Calculated properties

CaAl<sub>2</sub>O<sub>4</sub>-II, temperature: 300
functional: Boltzmann equation in r2SCAN
lattice thermal conductivity in r2SCAN at 300 K in the worst direction: 2.55 W/(m K)
ratio of the lattice thermal conductivity in r2SCAN at 300 K in the best direction to that in the worst: 1.15
mean width of the phonons, as a share of their frequency, in r2SCAN at 300 K: 2.1 %
share of the lattice thermal conductivity that is tunnelling between modes at 300 K by the Boltzmann equation in r2SCAN: 30.75 %